| Formula | Space group | Method | Result |
|---|---|---|---|
| BaZnP2O7 | P-1 | r2SCAN0 | magnetic moment 0.00 μB per atom |
| Mg4MnTe4Se | Cm | HSE06 hybrid DFT | E_form -1.05 eV per atom |